Within GGA-PBEsol, the (10-10) face of CaPtSn (P-62m) (19.1 Å film) is found to have a N(E) within ~0.2 eV of E_F of 0.476 states/eV per atom.